DFT results

- Cd2Hg3Te5 (Imm2), (100) surface, 4.6 Å film: HSE calculated energy band gap 2.23 eV
- Ti2WB2, (100) film, about 9 Å thick (on the ordered crystal's own axes), with Sc for the outermost Ti: r²SCAN calculated energy band gap 0.00 eV
- PdAsS (P2_13, #198), (001)-oriented surface, 11.8 Å thick layer: GGA-PBEsol (remark: doubtful: the gap is so narrow that the bands may be crossed or inverted) calculated energy band gap 0.09 eV
- MgLaNi2Si2 (P-3m1), (11-20) surface, 6.1 Å film: HSE calculated energy band gap 0.00 eV
- Ge5Si (P21), (100) surface, 11.8 Å film, hydrogen-capped: HSE calculated energy band gap 1.52 eV
- Hg6ZnCdTe8 (P1, #1): r²SCAN calculated energy band gap 0.00 eV
- RuPt2Ni2Al5 (P4mm), (110) surface, 4.2 Å film: HSEsol+SOC calculated energy band gap 0.00 eV
- Ti6In2O (Fm-3m, #225), (111)-oriented surface, 9.5 Å thick layer: HSE calculated energy band gap 0.00 eV